Simulation summary

formula & space group & functional & ratio of absorption cross-section to particle volume for a small sphere suspended in water at wavelengths of 400 to 700 nm [μm²/μm³] & ratio of absorption cross-section to particle volume for a small sphere suspended in water at wavelengths of 700 to 1350 nm [μm²/μm³] \\
\hline
Sr4Au3Bi & No. 139 & r2SCAN & 29 & 6.7 \\
CaAg2InS4 & No. 121 & r2SCAN & 5.2 & 12 \\
Ac4NiRhBr2 & P2/m & r²SCAN+rVV10 & 20 & 7.7 \\
BaAuGe3 & No. 107 & r2SCAN & 13 & 4.0 \\
La2Rh5Zn12 & No. 166 & r2SCAN & 17 & 4.7 \\
Cs2RbAg2F7 & No. 139 & r2SCAN & 4.6 & 43 \\
ZrTiCSb & No. 164 & r2SCAN & 17 & 5.3 \\
Ca2Rh2Sn3 & No. 12 & r2SCAN & 17 & 7.7 \\
CaAg4Sb2 & No. 166 & r2SCAN & 12 & 1.4 \\
Mn4ZnC2P & No. 187 & r2SCAN & 12 & 3.1 \\
Y2Cu4GaSi3 & No. 115 & r2SCAN & 15 & 8.0 \\
Y3Cu4Si4 & No. 71 & r2SCAN & 19 & 7.2 \\
MnGeON & No. 129 & r²SCAN+rVV10 & 9.5 & 2.7 \\
Sc2AuZn & No. 123 & r2SCAN & 21 & 8.7 \\
La2Ru2Zn & No. 15 & r2SCAN & 12 & 4.1 \\
AuRhTe4 & P2/m & r²SCAN+rVV10 & 13 & 3.1 \\
CaZn2Al5 & No. 71 & r2SCAN & 6.7 & 3.3 \\
IrGaGe2 & Cmcm & r2SCAN & 8.3 & 3.4 \\
Ta4W3Al & No. 47 & r2SCAN & 11 & 3.5 \\
CrFe2Pt & No. 123 & r2SCAN & 8.8 & 2.2 \\
AuGaSn & No. 216 & r2SCAN & 12 & 3.7 \\
Y3PdCu2 & No. 65 & r2SCAN & 31 & 7.2 \\
Pb2AsI & No. 166 & r²SCAN+rVV10 & 5.7 & 1.3 \\
AgMg3S4 & No. 221 & r2SCAN & 8.3 & 27 \\